First-principles data

Calculations on the neutral tellurium self-interstitial in Ge8 S1 Se6 Te1 (#1) (32-atom cell, from the pure elements) with optB88-vdW (remark: doubtful: it includes the strain energy of another functional's geometry) yield a ΔE_f of 3.71 eV.
Calculations on a neutral S interstitial in SrAg2SnS3Se (P1) (32-atom cell, from the pure elements) with PBEsol yield a ΔE_f of 0.89 eV.
With r2SCAN+rVV10, we obtain for neutral interstitial oxygen in Co1 Mn1 Pd6 (#123) (32-atom cell, from the pure elements) (remark: doubtful: it includes the strain energy of another functional's geometry) a ΔE_f of -0.07 eV.
Calculations on a neutral palladium vacancy (site 3 of 4) in Ca1 Pd9 Zr2 (#123) (24-atom cell, from the pure elements) with r2SCAN+SOC (remark: doubtful: it includes the strain energy of another functional's geometry) yield a ΔE_f of 2.10 eV.
With r2SCAN, we obtain for a neutral magnesium vacancy in Ba1 Mg2 Mn1 Se4 (#63) (32-atom cell, from the pure elements) a ΔE_f of 4.01 eV.
Calculations on neutral interstitial nitrogen in La1 Ni4 Pd8 (#139) (26-atom cell, from the pure elements) with PET-OMat-S (machine-learned potential) yield a ΔE_f of 0.87 eV.
With WC, we obtain for neutral ruthenium on the titanium site (site 3 of 3) in Nb1 Ru6 Ta2 Ti3 (#99) (24-atom cell, from the pure elements) (remark: doubtful: it includes the strain energy of another functional's geometry) a ΔE_f of 2.39 eV.
Calculations on neutral carbon on the nitrogen site in C1 Cr1 N1 Ti1 (#2) (32-atom cell, from the pure elements) with PBEsol yield a ΔE_f of 1.52 eV.
With LDA, we obtain for the neutral phosphorus self-interstitial in ordered AlP₀.₁₂₅As₀.₈₇₅ (#146) (64-atom cell, from the pure elements) (remark: doubtful: it includes the strain energy of another functional's geometry) a ΔE_f of 1.90 eV.
Calculations on a neutral rhodium vacancy in Al4 Ga1 Rh1 Sc1 (#123) (28-atom cell, from the pure elements) with MS-B86bl (remark: doubtful: it includes the strain energy of another functional's geometry) yield a ΔE_f of 3.52 eV.
With r2SCAN+D3(BJ)-ATM, we obtain for neutral indium on the scandium site (site 4 of 4) in In1 N6 Sc4 Y1 (#156) (36-atom cell, from the pure elements) a ΔE_f of 4.65 eV.
Calculations on neutral interstitial hydrogen in C2 Hf1 Ta1 (#166) (28-atom cell, from the pure elements) with LAK (remark: doubtful: it includes the strain energy of another functional's geometry) yield a ΔE_f of 1.89 eV.
With r2SCAN+D3(BJ), we obtain for neutral silicon on the germanium site in Ge4 N8 Si1 Sn1 (#216) (28-atom cell, from the pure elements) a ΔE_f of -2.34 eV.
Calculations on neutral titanium on the hafnium site (site 2 of 2) in ordered Hf₀.₇₅Ti₀.₂₅N (#123) (32-atom cell, from the pure elements) with PBEsol yield a ΔE_f of 0.06 eV.
Calculations on neutral tin on the yttrium site in Sn3 Y4 (#220) (28-atom cell, Y-rich) with HSE06 (remark: doubtful: it includes the strain energy of another functional's geometry) yield a ΔE_f of 4.45 eV.
With MS2, we obtain for the neutral oxygen self-interstitial in Al2 Ge1 O4 (#40) (42-atom cell, from the pure elements) (remark: doubtful: it includes the strain energy of another functional's geometry) a ΔE_f of -0.99 eV.
Calculations on a neutral silver vacancy in Ag2 Au7 (#162) (27-atom cell, Au-rich) with r2SCAN+SOC (remark: doubtful: it includes the strain energy of another functional's geometry) yield a ΔE_f of 0.59 eV.
With r2SCAN, we obtain for a neutral manganese vacancy in Mn1 Ti1 V2 (#71) (36-atom cell, from the pure elements) a ΔE_f of 2.22 eV.
Calculations on a neutral Cu interstitial in In2Ga2S3Se3 (R3) (40-atom cell, from the pure elements) with LDA (remark: doubtful: it includes the strain energy of another functional's geometry) yield a ΔE_f of 0.31 eV.
With vdW-DF-cx, we obtain for neutral ruthenium on the antimony site in Co1 Mg2 Ru1 Sb2 (#15) (24-atom cell, from the pure elements) (remark: doubtful: it includes the strain energy of another functional's geometry) a ΔE_f of 2.51 eV.
With HSE06, we obtain for a neutral S vacancy (site 5 of 6) in CdZn5S6 (Cm) (24-atom cell, from the pure elements) (remark: doubtful: it includes the strain energy of another functional's geometry) a ΔE_f of 3.31 eV.
Calculations on a neutral Al vacancy in MgAg6Al (P4/mmm) (32-atom cell, from the pure elements) with PBEsol yield a ΔE_f of 1.35 eV.
Calculations on neutral tin on the hafnium site (next to 5 Se and 1 Te) in Hf2 Se5 Sn1 Te1 (#8) (27-atom cell, from the pure elements) with HSE06+D3(BJ) (remark: doubtful: it includes the strain energy of another functional's geometry) yield a ΔE_f of 3.34 eV.
Calculations on a neutral strontium vacancy in Al2 S4 Sr1 (#66) (28-atom cell, from the pure elements) with PBEsol yield a ΔE_f of 7.97 eV.